DFT results

Calculations on LaInWO6 [P-31c] with DFT-r2SCAN yield an Eg (r2SCAN, no SOC) of 3.14 eV. With DFT-r2SCAN, we obtain for C13H10Br2N2 [C2/c] an Eg (r2SCAN, no SOC) of 3.53 eV. With DFT-r2SCAN, we obtain for Fr4HgBi2 [R-3m] an Eg (r2SCAN, no SOC) of 0.46 eV. With DFT-r2SCAN, we obtain for Cs3TiCl7 [P4/mbm] an Eg (r2SCAN, no SOC) of 2.05 eV. With DFT-r2SCAN, we obtain for CH7F5N4Zr [Pnma] an Eg (r2SCAN, no SOC) of 4.96 eV. Calculations on ordered TlIn0.5Al0.5Se2 [C2] with DFT-r2SCAN yield an Eg (r2SCAN, no SOC) of 2.06 eV. Calculations on Ba4Ce3O10 [I4/mmm] with DFT-r2SCAN yield an Eg (r2SCAN, no SOC) of 2.68 eV. With DFT-r2SCAN, we obtain for Rb6MgS4 [P6_3mc] an Eg (r2SCAN, no SOC) of 2.40 eV. Calculations on C12H24CdCl6N4O2 [P-1] with DFT-r2SCAN yield an Eg (r2SCAN, no SOC) of 2.95 eV. Calculations on C4H14Cl4N2Sn [P2_1/c] with DFT-r2SCAN yield an Eg (r2SCAN, no SOC) of 4.14 eV. With DFT-r2SCAN, we obtain for C14H10F2N2 [P2_1/c] an Eg (r2SCAN, no SOC) of 2.41 eV. Calculations on C3H4KN3OS3 [P-1] with DFT-r2SCAN yield an Eg (r2SCAN, no SOC) of 2.50 eV. Calculations on Na2CrO4·4H2O [P2_1/c] with DFT-r2SCAN yield an Eg (r2SCAN, no SOC) of 3.53 eV. With DFT-r2SCAN, we obtain for ordered Mg0.75Cd0.25O [Pmn2_1] an Eg (r2SCAN, no SOC) of 2.77 eV. Calculations on Ba2Zn2As2O [C2/m] with DFT-r2SCAN yield an Eg (r2SCAN, no SOC) of 1.11 eV. With DFT-r2SCAN, we obtain for Ba3SrS4 [Cmmm] an Eg (r2SCAN, no SOC) of 2.57 eV.